First-principles data

| Formula | Symmetry | Case | Functional | Remark | Result |
|---|---|---|---|---|---|
| wurtzite GaN | P63mc | B on Ga's site next to Li on Ga's site, charge -1, spin 1/2, about C1 symmetry, nucleus: B with 4 N at 1.61 to 1.66 Å, part of the defect, 1.61 Å from the atom with the most spin | r²SCAN on HSE06 geometries | - | C_Q(¹¹B) 0.23 MHz; site spin magnetisation (Voronoi-cell integration) -0.015 electrons |
| InP | - | indium-site boron paired with a hydrogen interstitial defect (B_{In}–H_{i}), charge 0, spin 1/2, about C3v symmetry, nucleus: B with 1 H at 1.27 Å and 3 P at 2.04 Å, part of the defect, 3.21 Å from the atom with the most spin | DFT-HSE06 | this charge is never the stable one | C_Q(¹¹B) -0.91 MHz; EFG asymmetry (V_xx − V_yy)/V_zz 0.00; site spin magnetisation (Voronoi-cell integration) 0.133 electrons; PAW-sphere s spin population of the atom 0.024 electrons; p-orbital spin population in the atom's PAW sphere 0.106 electrons |
| hexagonal BN | - | boron-on-nitrogen antisite paired with nitrogen-site oxygen (BN–ON), at the measured lattice, charge 0, spin 1/2, about C1 symmetry, nucleus: B with 1 N at 1.42 Å, 1 O at 1.53 Å and 1 B at 1.55 Å, 1.55 Å from the atom with the most spin | r²SCAN on HSE06 geometries | - | C_Q(¹¹B) -4.64 MHz; site spin magnetisation (Voronoi-cell integration) 0.150 electrons |
| sinoite (Si2N2O) | - | silicon-site aluminum paired with silicon-site boron (AlSi–BSi), charge +1, spin 3/2, about C1 symmetry, nucleus: B with 1 O at 1.43 Å and 3 N at 1.54 to 1.66 Å, part of the defect, 1.59 Å from the atom with the most spin | DFT-HSE06 | the sign means little, as η is near 1 | C_Q(¹¹B) -0.94 MHz; EFG asymmetry (V_xx − V_yy)/V_zz 0.99 |